crystal & space group & case & method & remark & result & expt. \\
\hline
LuLaMgO$_4$ & #39 & - & DFT (PBEsol) & - & formation energy from the elements -3.23 eV per atom & - \\
TaHf$_2$Ge$_2$ & #127 & - & DFT (PBEsol) & - & C$_{33}$ 235.6 GPa; C$_{44}$ 123.8 GPa; isotropic Poisson ratio (VRH) 0.242; polycrystalline longitudinal sound velocity 4.847 km/s; speed of sound (shear waves, polycrystal) 2.827 km/s; Θ$_D$ (elastic) 359.4 K & - \\
Pd$_4$Pt$_3$Co & #12 & lattice fixed to that of CoPt$_3$Ni$_4$ & HSEsol & - & theoretical energy gap 0.00 eV & - \\
SnAg & #99 & - & PET-MAD-S 1.6 (machine-learned potential) & - & formation energy from the elements 0.13 eV per atom & - \\
LiHfIrSi & F-43m & - & DFT (PBEsol) & - & formation energy from the elements -0.84 eV per atom & - \\
germanium disulphide & #194 & - & r2SCAN meta-GGA & doubtful: it includes the strain energy of another functional's geometry & formation energy from the elements 0.13 eV per atom & GeS2 (phase not stated): formation enthalpy = -125.4 kJ/mol, or -0.4332 eV/atom (298 K) \\
tetragonal Nb$_2$Ir$_2$GaBi & I$\bar{4}$2d & fixed Nb$_2$Co$_2$GaBi cell & vdW-DF2 & - & harmonic mean of the directional hole effective masses 0.421 mₑ & - \\
Co$_7$Ag$_2$Ru$_3$ & #156 & - & DFT (PBEsol) & - & D(E) averaged from about 0.4 eV below to about 0.4 eV above E$_F$ 0.984 states/eV per atom; near-E$_F$ spin polarization -31.46 %; maximum atom-resolved spin moment 1.766 μB & - \\
Sb$_3$Te$_4$ & #176 & - & rMS-RPBEl & - & D(E) averaged from about 0.4 eV below to about 0.4 eV above E$_F$ 0.488 states/eV per atom & - \\
Ni$_3$Ba & #166 & biaxially strained by -3% in the (0001) plane & DFT (PBEsol) & - & theoretical energy gap 0.00 eV & - \\
Al2B3As3Sb2 & Imm2 & +3% uniaxial strain along [010], other dimensions held & r2SCAN meta-GGA & - & theoretical energy gap 0.00 eV & - \\
carbon dioxide & #136 & under an applied pressure of 1.5 GPa & HSE06+D3 & - & theoretical energy gap 8.40 eV & - \\